* Mg2Ni in I4/mcm: PBEsol energy relative to the P6222 phase 6.28 meV per atom
* In3CuAg4 in P3m1, (11-20) in-plane biaxial strain of -0.8%: PET-OMat-S (machine-learned potential) V/N 19.7 Å³ per atom